Calculated properties

amorphous InGaZnO4 of low density (4.75 g/cm³), O atom (of a hydroxyl; neighbours In at 2.06 Å (which has 4 O), In at 2.30 Å (5 O); H at 0.968 Å; 0.97 Å from the defect) at interstitial H (charge +1; as a hydroxyl; nearest metals In at 2.6 Å, In at 2.6 Å, Zn at 3.7 Å, Zn at 3.7 Å and Zn at 3.8 Å), 1 eV broadening, energy scale calibrated to ZnO's measured peak
functional: r2SCAN with half a core hole
remark: such values missed their lab check; a learned potential made the glass
oxygen K-edge absorption peak energy (5th of 5 peaks): 546.8 eV